Computed values

r²SCAN ΔSCF on r²SCAN+rVV10 geometries gives a surface Ru atom (bonded to 6 Al and 4 Ru, and to Si and I of the adsorbate; 0.3 Å above the adsorbate-free surface's top heavy atom) beside reacted SiI4 (split into ISi (on Ru) and 3 × I (on Ru)) on bare (110) face of RuAl (1.00 nm⁻² coverage) (remark: its lab check passed, but had no case like this; other products may be lower) a Ru 3d5/2 CLS relative to the substrate component of 0.42 eV, an initial-state component of the Ru 3d5/2 binding energy shift with respect to the substrate line of 0.38 eV and a final-state contribution to the Ru 3d5/2 core-level shift relative to the substrate peak of 0.04 eV.